a-SiCN:H (21 at.% H, Si<sub>46</sub>N<sub>32</sub>C<sub>26</sub>H<sub>28</sub>), one H2O molecule; r²SCAN on r²SCAN+rVV10 geometries (remark: not checked against measurements; the glass is a bond-switching model; for the intact gas, which may also react with the glass); solution energy at the lowest site (from the free gas, negative if bound, median over 5 cells) -0.54 eV
N dangling bond (backed by three Ga) with added H near the interface of SiO2 on GaN(1-100), at a depth of 1.0 Å in the GaN from interface 1; r2SCAN (remark: one site in one model; this method missed its lab check); N-H bond length (charge state 0) 1.023 Å; harmonic N-H stretch wavenumber (charge state 0) 3424 cm-1; anharmonic N-H stretch wavenumber (charge state 0) 3278 cm-1; harmonic N-D stretch wavenumber (charge state 0) 2502 cm-1; anharmonic N-D stretch wavenumber (charge state 0) 2423 cm-1